wurtzite GaN in P6_3mc, no. 186, (Fe_Ga + Ca_Ga) complex, charge +1, spin 5/2, about Cs symmetry, nucleus: Ga with 4 N at 1.91 to 1.96 Å, 3.23 Å from the atom with the most spin, mean of 2 alike
functional: DD-PBE0 on HSE06 geometries
remark: the ground state is unsure; the isotropic part lacks core polarization
Fermi contact term for ⁶⁹Ga: 12.1 MHz
Ga-69 dipolar hyperfine constant A_dip (A∥ = A_iso + 2A_dip): 1.84 MHz

β-Ga2O3 in C2/m, C on O's site next to Fe on Ga's site, charge +3, spin 2, on the Ga site with 6 O at a mean 2.00 Å and the O site with 3 Ga at a mean 1.87 Å, about Cs symmetry, nucleus: Ga with 3 O at 1.82 to 1.91 Å, 2.64 Å from the atom with the most spin, mean of 2 alike
functional: r2SCAN on HSE06 geometries
remark: the isotropic part lacks core polarization; in a test radical the isotropic part was over 25% off the all-electron value
Fermi contact term for ⁶⁹Ga: 13.2 MHz
Ga-69 dipolar hyperfine constant A_dip (A∥ = A_iso + 2A_dip): 1.82 MHz

cubic GaAs, (Va_As + Be_Ga) complex, charge -1, spin 1/2, about Cs symmetry, nucleus: Ga with 4 As at 2.45 to 2.46 Å, 4.14 Å from the atom with the most spin
functional: PBEsol on HSE06 geometries
remark: this charge is never the stable one; the isotropic part lacks core polarization
Fermi contact term for ⁶⁹Ga: 134 MHz
Ga-69 dipolar hyperfine constant A_dip (A∥ = A_iso + 2A_dip): 5.01 MHz